Simulation summary

HSE06 predicts that MgCo2AsP (space group Fmm2) has a volume of 13.3 Å³ per atom. HSE06 gives Mg6STeSe4 (space group No. 12) a volume of 20.8 Å³ per atom. SevenNet-0 (machine-learned potential) predicts that NbLu2LaO7 (space group No. 63) has a volume of 13.4 Å³ per atom. PET-OMat-S (machine-learned potential) gives In4Au3Sb2 (space group No. 71) a volume of 25.8 Å³ per atom.